We ran transition-state theory on rev-vdW-DF2//r²SCAN+rVV10 on the reaction O-BMe2* + NH3 → O-BMe(NH2)* + CH4 (co-reactant's ligand exchange; following O-H* + BMe3 → O-BMe2* + CH4; the grafted B is bonded to one O of the surface) on OH-terminated α-cristobalite SiO2(101) with 4.9 OH nm⁻² as single silanols (slab area 1.63 nm² per cell) (remark: r2SCAN+rVV10 missed its lab check on barriers) and found that its log10 of the rate constant of crossing the barrier in s⁻¹ (from the adsorbed state, 300 °C) is -0.5 and its log10 of the rate constant of crossing the barrier in s⁻¹ (from the adsorbed state, 400 °C) is 1.3.
When a Zn atom (bonded to 3 O; to 4 O without the defect; 1.87 Å from the defect) at an O vacancy (charge 0; the missing O was bonded to 4 Zn; nearest metals Zn at 1.6 Å, Zn at 1.8 Å, Zn at 1.9 Å, Zn at 2.1 Å and Zn at 3.5 Å) in non-crystalline In-Zn oxide of metal composition In:Zn = 1:3 is calculated with DFT-r2SCAN (remark: not checked against measurements; a learned potential made the glass; with the core hole its sign may differ), the initial-state Zn 1s binding-energy shift (relative to its element's mean in the defect-free film) is 0.78 eV and the initial-state Zn 1s binding-energy shift (relative to the same atom without the defect) is 0.80 eV.
We ran ωB97X-D3(BJ) on the TS for the abstraction MoBr4 + SiCl3 → MoBr3 + SiBrCl3 in the gas phase (multiplicity 4) and found that its magnitude of the imaginary frequency is 111 cm-1, its Mo-Si distance (additional bond between the two reactants) is 2.89 Å, its Mo-Si Mayer bond order (additional bond between the two reactants) is 0.34, its total Hirshfeld charge on the first reactant's atoms is -0.04 e and its net spin population on the first reactant's atoms is 2.78.
When the point defect Ag_Pb in B1 lead(II) selenide is calculated with DD-RSH-CAM, the distance from the Ag atom to its nearest neighbour, Se (charge -1) is 2.87 Å and the displacement of the Ag atom from the lattice site (charge -1) is 0.26 Å.
We ran DFT-r2SCAN on an O atom (bonded to 3 In and 2 Zn; to 3 In and 1 Zn without the defect; 3.06 Å from the defect) at interstitial H (charge -1; as a hydroxyl; nearest metals Ga at 2.4 Å, In at 2.6 Å, In at 2.7 Å, In at 2.7 Å and In at 3.2 Å) in a-InGaZnO (In:Ga:Zn = 10:1:1) (remark: such values missed their lab check; a learned potential made the glass; metals trap two of the electrons, and in HSE06 such forms are almost never as stable as charge +1; includes a lasting rearrangement of the glass; the sign means little, as η is near 1) and found that its quadrupole coupling C_Q of ¹⁷O is -1.94 MHz and its field-gradient asymmetry η is 1.
When gaseous TeCl(NiPr2) (name: chloro(diisopropylamido)tellurium) is calculated with binary-encounter-Bethe (BEB) theory on Hartree-Fock orbitals with an ωB97M-V threshold (remark: not checked against measurements), the electron energy at the peak of the ionization cross section is 71 eV.
When an ordered monolayer of the phosphonic acid C12H27O3P (R-PO(OH)2 → RPO3H* + ½ H2, R = dodecyl) on bare Ta(110) surface is calculated with optB88-vdW on rev-vdW-DF2 geometries (remark: not checked against measurements; a small difference, which magnifies errors), the reaction energy per added molecule (on going from 3.72 to 4.35 per nm², negative if favourable) is -4.3 eV and the reaction energy per added molecule (on going from 4.35 to 5.21 per nm², negative if favourable) is -4.1 eV.
We ran rev-vdW-DF2 on an ordered monolayer of the carboxylic acid C5H10O2 (R-COOH → RCOO* + ½ H2, R = butyl) on bare Rh(111) surface (4.6 molecules/nm², 2 per cell) and found that its number of gauche bonds in the tails is 0 per cell, its mean number of bonds to the surface is 2 per molecule and its mean bond length from the molecule's O to the surface's Rh is 2.08 Å.